DFT results

| crystal | space group | theory | electronic DOS in a window of about ±0.4 eV centered on the Fermi energy [states/eV per atom] |
|---|---|---|---|
| LaRu3Si2 | P6/mmm | SCAN | 0.776 |